Compound, Space group, Functional, Magnetic moment [μB per atom]
aluminum oxyfluoride, P-6m2, DFT (r2SCAN), 0.00